Q: What does r²SCAN give for Ag₂NiO₂ (space group C2/m, No. 12)?
A: The nearest-neighbour bond length d(Ni–O) is 1.89 angstrom and the nearest-neighbour bond length d(Ag–O) is 2.44 angstrom.

Q: What does r2SCAN+rVV10 give for C₁₆H₁₆N₂O₄ (space group P1̄, No. 2)?
A: The nearest-neighbour bond length d(H–N) is 1.01 angstrom, the nearest-neighbour bond length d(H–O) is 1.02 angstrom, the nearest-neighbour bond length d(C–H) is 1.08 angstrom, the nearest-neighbour bond length d(C–O) is 1.26 angstrom and the NN C–C separation is 1.38 angstrom.

Q: What does r2SCAN+U give for CoCrO₄ (space group Pnma, No. 62)?
A: The nearest-neighbour bond length d(Cr–O) is 1.61 angstrom and the nearest-neighbour bond length d(Co–O) is 1.99 angstrom.

Q: What does r2SCAN+rVV10 give for NiBi₃ (space group P2₁/m, No. 11)?
A: The nearest-neighbour bond length d(Ni–Bi) is 2.69 angstrom.

Q: What does r²SCAN give for Ba₅Eu₈Zn₄O₂₁ (space group I4/m, No. 87)?
A: The nearest-neighbour bond length d(Zn–O) is 1.98 angstrom, the nearest-neighbour bond length d(Eu–O) is 2.31 angstrom and the nearest-neighbour bond length d(Ba–O) is 2.65 angstrom.

Task: estimate the r²SCAN result for La₄SnGeO (space group Cmcm, No. 63).
Answer: nearest-neighbour bond length d(La–O) 2.42 angstrom, nearest-neighbour bond length d(La–Ge) 3.16 angstrom and nearest-neighbour bond length d(La–Sn) 3.32 angstrom

Q: What does r²SCAN give for Mn4CuAl5 (space group P4/mmm)?
A: The nearest-neighbour bond length d(Cu–Al) is 2.58 angstrom and the nearest-neighbour bond length d(Mn–Al) is 2.64 angstrom.

Task: estimate the r2SCAN+rVV10 result for C8H7N3O3 (space group Cc).
Answer: nearest-neighbour bond length d(H–N) 1.04 angstrom, nearest-neighbour bond length d(C–H) 1.08 angstrom, nearest-neighbour bond length d(O–N) 1.23 angstrom, nearest-neighbour bond length d(C–O) 1.24 angstrom, nearest-neighbour bond length d(C–N) 1.30 angstrom and NN C–C separation 1.39 angstrom